1. ScY2AlO6 (R3): GGA-PBEsol E_f -3.45 eV per atom
2. MnFe2Ni9 (Cmmm): LDA (remark: doubtful: it includes the strain energy of another functional's geometry) E_f 0.00 eV per atom